First-principles data

Task: estimate the r2SCAN meta-GGA result for Be₂W (space group Fd3̄m).
Answer: formation energy -0.32 eV per atom

Q: What does r2SCAN meta-GGA give for HfSc₃As₄ (space group Pm3̄m)?
A: The formation energy is -1.50 eV per atom.

Q: What does r2SCAN meta-GGA give for Ir2Ga3 (space group P-4c2)?
A: The formation energy is -0.42 eV per atom.

Q: What does HSE06 hybrid DFT give for ZnCuCsTe₂ (space group I4̄m2)?
A: The formation energy is -0.72 eV per atom.

Q: What does r²SCAN+rVV10 give for PbSe₂ (space group Pa3̄)?
A: The formation energy is -0.38 eV per atom.

Task: estimate the r²SCAN+rVV10 result for InSiSe₃ (space group R3̄).
Answer: formation energy -0.62 eV per atom

Task: estimate the r2SCAN meta-GGA result for Ta2B2C (space group R-3m).
Answer: formation energy -0.69 eV per atom

Q: What does r2SCAN meta-GGA give for Fe3Co2Ir3 (space group P4/mmm)?
A: The formation energy is -0.10 eV per atom.

Task: estimate the r2SCAN meta-GGA result for NiPd4In5 (space group P4/mmm).
Answer: formation energy -0.47 eV per atom

Q: What does r²SCAN+U give for FeB2P3O12 (space group C2)?
A: The formation energy is -2.41 eV per atom.

Task: estimate the r²SCAN+rVV10 result for Na2LaSbS4 (space group C2).
Answer: formation energy -1.48 eV per atom

Task: estimate the r2SCAN meta-GGA result for Cu2MgTe2 (space group Fdd2).
Answer: formation energy -0.33 eV per atom

Task: estimate the r²SCAN+U result for KNaNi2O4 (space group P1).
Answer: formation energy -1.26 eV per atom

Q: What does r2SCAN meta-GGA give for AgBSe₂ (space group Pna2₁)?
A: The formation energy is -0.11 eV per atom.

Task: estimate the HSE06 hybrid DFT result for Sc2S3 (space group C2/m).
Answer: formation energy -2.11 eV per atom
Measurements on Sc2S3 (Fddd) find a formation enthalpy of -1171.5 kJ/mol (298 K).

Q: What does r2SCAN meta-GGA give for ReNa₄O₅ (space group P1̄)?
A: The formation energy is -1.88 eV per atom.

Task: estimate the r²SCAN+rVV10 result for BPSe₄ (space group I222).
Answer: formation energy -0.10 eV per atom

Q: What does HSE06+D3 give for AlSiS₃ (space group P1̄)?
A: The formation energy is -0.84 eV per atom.

Q: What does r2SCAN meta-GGA give for Tl₃Hg (space group Pm3̄m)?
A: The formation energy is 0.02 eV per atom.

Task: estimate the r²SCANh result for half-Heusler PbAuLa.
Answer: formation energy -0.93 eV per atom

Task: estimate the r2SCAN meta-GGA result for ScMg₄O₅ (space group R3̄m).
Answer: formation energy -2.98 eV per atom

Task: estimate the r2SCAN meta-GGA result for V₃Cd₃Na₄O₁₂Cl (space group P4̄3n).
Answer: formation energy -2.12 eV per atom

Q: What does r2SCAN meta-GGA give for TiAuS₂ (space group P6₃/mmc)?
A: The formation energy is -1.06 eV per atom.

Task: estimate the PBE0 result for Ti₃Mg₂O₈ (space group P4₃32).
Answer: formation energy -3.11 eV per atom

Task: estimate the r2SCAN meta-GGA result for TlPa₂C (space group R3̄m).
Answer: formation energy -0.29 eV per atom

Q: What does r2SCAN meta-GGA give for Rh₂As (space group Fm3̄m)?
A: The formation energy is -0.53 eV per atom.

Q: What does r2SCAN meta-GGA give for Nb₂TaHfC₂N₂ (space group I4/mmm)?
A: The formation energy is -1.05 eV per atom.

Q: What does r2SCAN meta-GGA give for TmTa5B12 (space group P2/m)?
A: The formation energy is -0.73 eV per atom.

Q: What does r²SCAN+rVV10 give for half-Heusler IrTaGe?
A: The formation energy is -0.68 eV per atom.

Task: estimate the r2SCAN meta-GGA result for Rh8Zn3Si5 (space group R3).
Answer: formation energy -0.68 eV per atom

Q: What does r2SCAN meta-GGA give for InAu₂TlTe₄ (space group I222)?
A: The formation energy is -0.22 eV per atom.

Task: estimate the r2SCAN meta-GGA result for Re₂NbTa₂ (space group I4/mmm).
Answer: formation energy -0.40 eV per atom